According to r²SCANh, BaSbO₃ (R3̄, rhombohedral) has an enthalpy of formation of -2.19 eV per atom.
At the r2SCAN level, PbSn₂O₅ (C2/m, monoclinic) shows an enthalpy of formation of -1.68 eV per atom.
At the PBE level, LuWO4Cl (C2/m) shows an enthalpy of formation of -2.57 eV per atom.
According to r2SCAN, Al(CO₃)F (P6̄, hexagonal) has an enthalpy of formation of -2.43 eV per atom.
According to r²SCAN+U, LiMoO₂ (P1̄, triclinic) (NSP calculation) has an enthalpy of formation of -1.93 eV per atom.
At the HSE06 level, TlYF₆ (Amm2, orthorhombic) shows an enthalpy of formation of -3.03 eV per atom.
According to r²SCAN+U, Rb₄Co₃O₈ (P4̄, tetragonal) has an enthalpy of formation of -1.18 eV per atom.
According to r²SCAN+U, NaCo₂Mo₂O₁₀H₃ (C2/m, monoclinic) has an enthalpy of formation of -1.67 eV per atom.
At the r2SCAN level, Ca₂MnO₃ (Fddd, orthorhombic) shows an enthalpy of formation of -2.74 eV per atom.
According to PBE, BaZnSn (P6₃/mmc, hexagonal) has an enthalpy of formation of -0.54 eV per atom.
According to r2SCAN, KAsO₃ (potassium metaarsenate) (P2₁2₁2₁, orthorhombic) has an enthalpy of formation of -1.66 eV per atom.
According to r²SCAN+rVV10, PbSO₄ (lead(II) sulfate) (Ama2, orthorhombic) has an enthalpy of formation of -1.59 eV per atom. In experiments on PbSO4 (anglesite, Pnma), the formation enthalpy is -919.94 kJ/mol (298 K).
According to r²SCAN+rVV10, Tl₂SrGeS₄ (Cc, monoclinic) (NSP calculation) has an enthalpy of formation of -0.95 eV per atom.
At the r²SCAN+U level, MnV₃O₄ (R3̄m, rhombohedral) shows an enthalpy of formation of -2.08 eV per atom.
At the PBE level, BeMnVO₇ (P2₁, monoclinic) shows an enthalpy of formation of -1.86 eV per atom.
According to r²SCAN+U, ZnNiO2 (R-3m) has an enthalpy of formation of -1.41 eV per atom.